First-principles data

- CuFeZr3 [#12], (100) surface plane, 3.9 Å film: HSE03 calculated band gap Eg 0.00 eV
- BaLuAgS3 [Cmcm]: PBEsol hole effective mass mh* harmonically averaged over directions 0.519 m₀, median energy of optical excitations 5.157 eV
- BiSr4SbBr2 [#11]: HSE06 ΔEf -1.58 eV atom⁻¹
- AgCsTeCl6 [#149], (11-20) surface plane, 6.9 Å film: HISS calculated band gap Eg 3.84 eV
- Ga4V2Mg [#139], Ta incorporated on the vanadium sublattice, 1 in 8: r2SCAN+D3(BJ) (remark: doubtful: the cells may be in different spin or electronic states, so their differences needn't come from the stated change) ΔE_sub -0.99 eV
- Al3Ag4MgCa2 [#115], Ti incorporated on the Ca sublattice, 12.5% Ti: r2SCAN DOS near EF (about ±0.4 eV) 0.436 states/eV per atom
- Ni2CoTi2Si10 [#166], neutral missing Si atom (next to 1 Co, 3 Ni and 6 Si), 45-atom cell, from the pure elements: HSE06 (remark: doubtful: it includes the strain energy of another functional's geometry) formation energy E_f 1.77 eV
- SnLa4Sb2 [#122], neutral Sn-on-Sb antisite defect, 28-atom cell: optB88-vdW DOS near EF (about ±0.4 eV) 0.820 states/eV per atom
- GaLiSi2O6 clinopyroxene [#15], (001) surface plane, 7.4 Å film: r2SCAN+D4 ionization energy 6.52 eV
- Pt3CoIr4Sr8 [#160]: PBEsol+DMFT maximum dynamically screened moment of a d shell in the paramagnetic state 1.346 μB, maximum short-time (τ = 0) d-shell moment 1.722 μB
- DyAu2Al2 [P4/nmm], (100) surface, 4.3 Å film: PBEsol work function Φ 3.94 eV
- WN [Pm-3m], (110) surface, 9.6 Å film: r2SCAN surface energy σ 3.57 J/m^2
- TiNi9Zn2 [P4/mmm], neutral Ni vacancy (site 2 of 4), 48-atom cell, from the pure elements: r2SCAN formation energy E_f 1.50 eV
- D0c AlPt3, Nb incorporated on the Al sublattice, 25% Nb: LDA DOS near EF (about ±0.4 eV) 0.491 states/eV per atom
- NbAs2 [#12], Al incorporated on the As sublattice (8-fold site), 1 in 24: BEEF-vdW (remark: doubtful: it includes the strain energy of another functional's geometry) ΔE_sub 1.53 eV
- In2PdLa3Mg3, thin (10-10)-oriented layer, about 13 Å thick (on the ordered crystal's own axes): PBEsol cell parameter a 4.699 Å, b-axis length 7.612 Å, average nearest-neighbour interatomic distance 2.962 Å, height difference Δz between the highest and lowest atoms 11.58 Å
- WSTe [#216], As incorporated on the S sublattice, 1 in 16: LDA (remark: doubtful: the cells may differ in a second way, such as a distortion that only some of them made, so their differences needn't come from the stated change) DOS near EF (about ±0.4 eV) 0.599 states/eV per atom
- EuBrI [#62], neutral missing I atom, 24-atom cell: HISS calculated maximum gap around the Fermi energy 2.820 eV, calculated E_gap (HOMO-LUMO) 0.538 eV, net spin magnetic moment per cell 57 μB, maximum local spin moment 7.000 μB
- ordered GaSe0.75S0.25 [#31], neutral missing Se atom (site 2 of 3), 32-atom cell, from the pure elements: LDA formation energy E_f 2.82 eV
- CuLaO3 [#57], (010) surface plane, 12.6 Å film: r2SCAN ionization energy 4.86 eV
- HgMgSi2P4 [#82]: WC calculated band gap Eg 1.46 eV
- PtLaSi2 [#63]: PBEsol average volume per atom 19.2 Å3/atom
- rutile-type PdF2 [P42/mnm]: r2SCAN cell parameter a 4.759 Å, c 3.570 Å, density 5.932 g/cc, average nearest-neighbour interatomic distance 2.035 Å, separation of the closest pair of atoms 2.035 Å [experimental value: a = 4.931, c = 3.367 Å (rutile), density = 5.8 g/cm³ (tetragonal)]
- Ca4GaSb [P4/mmm], neutral Sb vacancy, 24-atom cell: r2SCAN DOS near EF (about ±0.4 eV) 0.374 states/eV per atom
- Zr6C5O [#12]: PBEsol wavenumber of the lowest-lying optical phonon at the Brillouin zone centre (negative if imaginary) 174.9 1/cm
- HfFe2F8 [#121], (110) surface plane, 7.0 Å film: r2SCAN+rVV10 ionization energy 5.67 eV
- CuAuCaGe2 [#119], (100) surface plane, 4.2 Å film: HSE03 (remark: doubtful: it includes the strain energy of another functional's geometry) surface energy σ 0.85 J/m^2
- ZnRh3Nb2 [#123], neutral missing Nb atom, 24-atom cell, from the pure elements: HSE06 (remark: doubtful: it includes the strain energy of another functional's geometry) formation energy E_f 1.97 eV
- Mg2Ga2Al3 [C2/m], (100) surface, 14.2 Å film: PET-OMat-S (machine-learned potential) surface energy σ 0.63 J/m^2
- LaSr2Te3, thin (11-20)-oriented layer, about 9 Å thick ({110} on the underlying cubic axes), with Ba for the outermost Sr: PBEsol DOS near EF (about ±0.2 eV) 0.360 states/eV per atom
- InFe2Ti [#123]: r2SCAN (remark: doubtful) DOS near EF (about ±0.2 eV) 0.798 states/eV per atom, mean Fermi speed 2.720 10⁵ m/s, spin polarization ratio near the Fermi energy -39.45 %, maximum local spin moment 2.245 μB
- In3Pd2 [#164], Pb incorporated on the In sublattice (6-fold site), 1 in 18: r2SCAN cell parameter a 4.569 Å, c 5.573 Å, mean dopant–neighbour distance over the 6 closest atoms 2.816 Å, ΔV/V (per-atom volumes) 0.922 %